First-principles data

K₂LiAgThO₄ (Cm, no. 8) / mTASK / electron effective mass 1.56 mₑ
CaSc₂O₄ (Fd3̄m, no. 227) / DFT-r2SCAN / electron effective mass 0.88 mₑ
CaZn₂O₃ (P31m, no. 157) / DFT-PBEsol / electron effective mass 0.24 mₑ
ZnY₂O₄ (Fd3̄m, no. 227) / rSCAN / electron effective mass 0.37 mₑ